Computed values

SrPb2F6 (space group Immm), (100) surface, 8.3 Å film by DFT-PBEsol → ionization potential 6.3 eV
AuNNiSr₂ (space group P4/mmm), neutral hydrogen at an interstitial site (Hᵢ), supercell of 30 atoms by DFT-HSE06 → density of states within about 0.4 eV of the Fermi level 0.385 states/eV per atom
cotunnite HfO₂, lutetium on the hafnium site (Lu_Hf), sublattice concentration 1/8 by DFT-PBEsol (remark: doubtful) → net spin moment of the cell 0.343 μB, largest spin moment on one atom 0.035 μB
Sc6As4SeS (space group C2) by DFT-r2SCAN → energy of formation -1.8 eV per atom